First-principles data

a learned potential, harmonic, on a structure that the potential relaxed and DFT didn't predicts that Sr<sub>2</sub>HfZrO<sub>6</sub> [P2<sub>1</sub>/c] has a lowest Γ-point optical phonon frequency from a machine-learned potential (negative if imaginary) of 97 cm^-1, a maximum phonon frequency at Γ from a machine-learned interatomic potential (no NAC) of 816 cm^-1, a lowest vibrational wavenumber among modes that double the unit cell (machine-learned force field, negative when imaginary) of 63 cm^-1, a MLIP minimum phonon frequency ω<sub>min</sub> (negative if imaginary, otherwise 0) of 0 cm^-1, a highest phonon wavenumber calculated with a machine-learning force field of 816 cm^-1 and a first moment of the normalised phonon DOS from a machine-learned potential of 307 cm^-1.